[ωB97M-V//r2SCAN+rVV10] Si(100)-(2×1), with one H on each dimer atom, etch step (*Ge)2(*GeH)SiF + HF(g) → (*Ge)2SiF2 + *GeH2 (HF breaking the Si-Ge dimer bond; Ge in place of three of the site's Si neighbours), 1.18 nm² cell (remark: r2SCAN+rVV10 missed its lab check on barriers): activation barrier (from the adsorbed state) = 1.45 eV, transition-state energy (relative to the separated reactants) = 1.16 eV, reverse barrier = 2.64 eV
[RPBE] near-interface trivalent silicon (two N back bonds, one O back bond), Si2N2O on Si(001), 3.4 Å into the amorphous Si2N2O from interface 2, total charge 0, reaction: Si• + NH3 → Si-NH2 + H (remark: one path at one site in one model; the bonds that change differ from those named; the released atom ends up bonded, not free; not checked against measurements): energy of the transition state relative to the neutral dangling bond alone and NH3 in the gas = 2.62 eV